Computed values

InP in F4̄3m, ordered B-for-In substitution (1 per 8 In sites), F4̄3m In₇BP₈ cell, zero net charge, [111] tensile loading, transverse and shear stresses relaxed by DFT-r2SCAN (remark: the structure may change to another form before the highest stress) => true stress σ at a tensile strain of 5.3% 2.83 GPa, true stress σ at a tensile strain of 7.8% 4.38 GPa, true stress σ at a tensile strain of 10.3% 6.22 GPa, true stress σ at a tensile strain of 12.8% 7.85 GPa, true stress σ at a tensile strain of 15.3% 9.22 GPa, true stress σ at a tensile strain of 17.8% 10.3 GPa